Computed values

crystal  system  functional  remark  result
O vacancy near the interface of Hf0.5Zr0.5O2/SiO2 on Si(001)  3.7 Å into the amorphous Hf0.5Zr0.5O2 from interface 3, the second interface of SiO2 with Hf0.5Zr0.5O2, at a site bonded to 2 Hf + 1 Zr  HSE  one site in one model; a metastable level; not converged with the cell's size; this method missed its lab check  transition level above valence band of Si (+1/0) 0.53 eV; transition level below conduction band of Si (+1/0) 0.59 eV; transition level above valence band of amorphous Hf0.5Zr0.5O2 (+1/0) 3.77 eV; transition level below conduction band of amorphous Hf0.5Zr0.5O2 (+1/0) 1.54 eV; transition level above valence band of amorphous SiO2 (+1/0) 4.39 eV; transition level below conduction band of amorphous SiO2 (+1/0) 3.08 eV
interstitial O near the interface of HfO2/SiO2 on Si(001)  0.6 Å into the Si from interface 1, the upper (001) face of Si against SiO2, bonded to 2 Si at charge 0, bonded to 2 Si at charge -2  HISS  one site in one model; a metastable level in HSE06; the same calculation in HSE06 missed its lab check  transition level above valence band of Si (-1/-2) 1.12 eV
near-interface H interstitial in Si4O5N2/Si(001)  1.3 Å into Si from interface 1, 1 Si bonds at q = +1, 1 Si bonds at q = -1  HSE  one site in one model; includes a wider rearrangement of the stack; not converged with the cell's size; its depth differs with its charge; this method missed its lab check  transition level above valence band of Si (+1/-1) 0.52 eV; transition level below conduction band of Si (+1/-1) 0.61 eV; transition level above valence band of amorphous Si4O5N2 (+1/-1) 3.02 eV; transition level below conduction band of amorphous Si4O5N2 (+1/-1) 2.99 eV
N vacancy with added S near the Si3N4/Si(001) interface  0.1 Å on the silicon side of interface no. 1  TASK  one site in one model; one charge is only metastable; the same calculation in HSE06 missed its lab check  transition level above valence band of Si (0/-1) 1.12 eV
interstitial H near the interface of HfO2 on Si(001)  0.9 Å into the Si from interface 1, the upper (001) face of Si against HfO2, bonded to 1 O at charge +1, bonded to 1 Si at charge -1  TASK  one site in one model; its depth differs with its charge; the same calculation in HSE06 missed its lab check  transition level above valence band of Si (+1/-1) 0.38 eV
an O vacancy near the interface of SiO2 on Si(001) (model 2)  0.2 Å into the amorphous SiO2 from interface 1, at a site bonded to 2 Si  TASK  one site in one model; one charge is only metastable; not converged with the cell's size; the same calculation in HSE06 missed its lab check  transition level above valence band of Si (+2/+1) -0.60 eV; transition level above valence band of Si (+2/0) -1.49 eV
an O vacancy with added F near the interface of Al2O3 on Si(001)  0.2 Å into the amorphous Al2O3 from interface 1, the upper (001) face of Si against Al2O3  r²SCAN  one site in one model; a metastable level in HSE06; the same calculation in HSE06 missed its lab check  transition level above valence band of Si (0/-1) 0.24 eV
an N dangling bond (backed by two Si) near the interface of Si2N2O on Si(001)  4.7 Å into the amorphous Si2N2O from interface 2  HISS  one site in one model; one charge is only metastable; the same calculation in HSE06 missed its lab check  transition level above valence band of Si (0/-1) -0.08 eV